Simulation summary

hybrid DFT (HSE06) gives a neutral vacant Gd site (Va_{Gd}) in KGdPdO3 (C2/m) (36-atom supercell) (remark: doubtful) a computed largest E_g near the Fermi energy of 1.136 eV and a total magnetic moment per cell of 34 μB.